| compound | space group | system | theory | result |
|---|---|---|---|---|
| tetragonal MnAuAg | I4mm, #107 | - | r²SCAN+rVV10 | N(E) within ~0.2 eV of EF 0.318 states/eV per atom; mean carrier speed at the Fermi energy 8.315 10⁵ m/s; spin polarization around the Fermi energy -16.04 %; highest spin moment of any atom 4.202 μ_B |
| RbKN4 | C2/m | (010) surface, 6.7 Å film | r²SCAN+SOC | N(E) within ~0.2 eV of EF 0.676 states/eV per atom |
| rhombohedral PtBi₂Se(11-20) slab | R-3m, #166 | 4.0 Å thick film | r²SCAN+SOC | N(E) within ~0.2 eV of EF 0.267 states/eV per atom |
| CaCu₂Al | - | (11-20) surface slab, approximately 10 Å thick | rev-vdW-DF2 | N(E) within ~0.2 eV of EF 0.569 states/eV per atom |
| Fe₃CoNi | - | (11-20) surface slab, thickness ~7 Å, Al replacing the outermost Fe atoms | HSE06 | N(E) within ~0.2 eV of EF 0.249 states/eV per atom; spin polarization around the Fermi energy -21.29 %; highest spin moment of any atom 3.093 μ_B |
| monoclinic WP₄(001) slab | C2/c, #15 | 5.4 Å thick film | PBEsol | N(E) within ~0.2 eV of EF 0.501 states/eV per atom |
| tetragonal Ba₉Ga₄(110) slab | I4/m, #87 | 9.4 Å thick film | PBEsol | N(E) within ~0.2 eV of EF 1.371 states/eV per atom |
| tetragonal TaFe₂Pt(100) slab | I-4m2, #119 | 7.4 Å thick film | r²SCAN | N(E) within ~0.2 eV of EF 0.721 states/eV per atom; spin polarization around the Fermi energy -38.43 %; highest spin moment of any atom 3.029 μ_B |
| hexagonal Hf₂GaC(11-20) slab | P6₃/mmc, #194 | 8.1 Å thick film | HSE06 | N(E) within ~0.2 eV of EF 0.518 states/eV per atom |
| tetragonal Y₅RuCu₄ | P4/mmm, #123 | - | PBEsol | N(E) within ~0.2 eV of EF 0.633 states/eV per atom; Hill shear modulus 40.56 GPa; modulus of elasticity (Hill average) 105.0 GPa; C11 146.4 GPa; C12 54.70 GPa; C13 56.78 GPa |
| GaAlGe | - | (110) surface slab, ~11 Å thick, indexed on the ordered crystal's axes, outermost Al replaced by Mg | r²SCAN | N(E) within ~0.2 eV of EF 0.349 states/eV per atom |
| tetragonal Ti₃Rh₂Pd | P4/mmm, #123 | - | rMS-RPBEl | N(E) within ~0.2 eV of EF 1.242 states/eV per atom |